{"formula": "orthorhombic HgZn3Te4", "sg": "#31", "case": "bismuth substitutional on tellurium (site 1 of 3), on 1 of 16 sublattice sites", "xc": "r²SCAN", "a [Å]": 8.754, "length of lattice vector b [Å]": 7.626, "unit cell dimension c [Å]": 7.244, "average distance from the impurity site to the 4 nearest atoms [Å]": 2.695, "volume change per atom [%]": 0.334}
{"formula": "triclinic Cd3Hg2ZnTe6", "sg": "#1", "case": "neutral fluorine in an interstitial position, periodic cell with 36 atoms", "xc": "GGA-PBEsol", "largest displacement of a host atom [Å]": 0.337}